Computed values

| Formula | System | Method | Remark | (+/-) defect level below the bottom of the conduction band [eV] |
|---|---|---|---|---|
| substitutional fluorine impurity (F_O) in amorphous InGaZnO4 | O site with Ga–O = 1.91 Å and In–O = 2.14, 2.26, 2.33 Å before defect formation | hybrid DFT (HSE06) | a learned potential made the glass; not checked against measurements; one site in one model | -1.13 |